First-principles data

1. Ca3SeC3 (P-6m2), (11-20) surface, 4.0 Å film: DFT (PBEsol) E_vac − E_VBM 3.13 eV
2. InMnI3, (110) film, about 8 Å thick (on the ordered crystal's own axes), with Cl for the outermost I: HSE06 hybrid DFT E_vac − E_VBM 6.31 eV
3. Zn2PAt (I-42d), (110) facet, 8.5 Å film: DFT (PBEsol) E_vac − E_VBM 5.54 eV
4. AlNaP2Se6, neutral aluminum-on-sodium antisite defect (Al_Na) in a sheet, 40-atom cell: DFT (PBEsol) E_vac − E_VBM 4.23 eV
5. ordered Sc0.2In0.6Ga0.2N (Imm2), (100) facet, 6.9 Å film: r2SCAN+D3(BJ)-ATM (remark: doubtful: the cells may differ in a second way, such as a distortion that only some of them made, so their differences needn't come from the stated change) E_vac − E_VBM 5.08 eV
6. Zn2CdS3 (Imm2), (100) facet, 7.7 Å film: HISS E_vac − E_VBM 7.08 eV
7. PdLaP (P6_3/mmc), (11-20) facet, 6.3 Å film: r2SCAN+SOC E_vac − E_VBM 3.47 eV
8. ordered SnS0.5Se1.5 (Pmn2_1), sheet, 2 layers: DFT-LDA (remark: doubtful) E_vac − E_VBM 5.97 eV